Simulation summary

With rSCAN, we obtain for MgPbGe$_{2}$N$_{4}$ (No. 8) (at p = 7.5 GPa) a computed minimum direct band gap of 1.674 eV.

Calculations on a sheet of Hf2ZrS5Se with HSE06 hybrid DFT yield a computed minimum direct band gap of 1.894 eV.